Calculated properties

RbCa2TaO5 in Immm was studied in r²SCAN+D3(BJ)-ATM, where its mean electronic relative permittivity equals 3.749 and its long-wavelength refractive index (mean over directions) equals 1.936.
Within LDA, TlAlMo2O8 in P-3m1 is found to have a mean electronic relative permittivity of 3.439, a long-wavelength refractive index (mean over directions) of 1.854 and a birefringence (extraordinary less ordinary index) of -0.061.
Within r²SCAN+D3(BJ)-ATM, BeCd3Te3S in Cm is found to have a mean electronic relative permittivity of 7.111 and a long-wavelength refractive index (mean over directions) of 2.667.
Sr2AuBiO6 in C2/m was studied in HLE16, where its mean electronic relative permittivity equals 4.970 and its long-wavelength refractive index (mean over directions) equals 2.229.
Ag2ZnSiSe2S2 in Pc was studied in r²SCAN, where its mean electronic relative permittivity equals 6.318 and its long-wavelength refractive index (mean over directions) equals 2.514.
Within r²SCAN, Fr2Li3IBr4 in Cm is found to have a mean electronic relative permittivity of 2.883 and a long-wavelength refractive index (mean over directions) of 1.698.
Mg2C in Fm-3m (+1.5% biaxial strain in the (110) plane) was studied in GGA-PBEsol (remark: doubtful), where its mean electronic relative permittivity equals 9.048 and its long-wavelength refractive index (mean over directions) equals 3.008.
Within GGA-PBEsol, TiSiC2 in P6_3mc (remark: doubtful) is found to have a mean electronic relative permittivity of 15.07 and a long-wavelength refractive index (mean over directions) of 3.882.
Within r²SCAN, CsKBi2O4 in C2 is found to have a mean electronic relative permittivity of 3.672 and a long-wavelength refractive index (mean over directions) of 1.916.
Experiment gives La2O3 (P-3m1) an electronic permittivity of 4 (from refractive index squared). Experiment gives La2O3 (phase not stated) a refractive index of 1.88 (at 525 nm, approximate, for 500-550 nm). Within GGA-PBEsol, La2O3 in Pbcn is found to have a mean electronic relative permittivity of 4.703 and a long-wavelength refractive index (mean over directions) of 2.169.
Within r²SCAN+D3(BJ)-ATM, La4N2S3 in C2/c (-1.5% uniaxial strain parallel to [010]) is found to have a mean electronic relative permittivity of 6.327 and a long-wavelength refractive index (mean over directions) of 2.515.
Within r²SCAN+D3(BJ)-ATM, CaZrSiGeO7 in P1 is found to have a mean electronic relative permittivity of 3.287 and a long-wavelength refractive index (mean over directions) of 1.813.
Cs2RbTlCl4 in I4/mmm was studied in r²SCAN, where its mean electronic relative permittivity equals 2.641, its long-wavelength refractive index (mean over directions) equals 1.625 and its birefringence (extraordinary less ordinary index) equals -0.010.
Sr2Sc2O5 in C2/m was studied in r²SCAN+D3(BJ), where its mean electronic relative permittivity equals 3.730 and its long-wavelength refractive index (mean over directions) equals 1.931.
Within r²SCAN, KInSi2O6 in C2/c is found to have a mean electronic relative permittivity of 2.927 and a long-wavelength refractive index (mean over directions) of 1.711.
In2Ga2AlP5 in R3m was studied in GGA-PBEsol (remark: doubtful), where its mean electronic relative permittivity equals 10.51 and its long-wavelength refractive index (mean over directions) equals 3.241.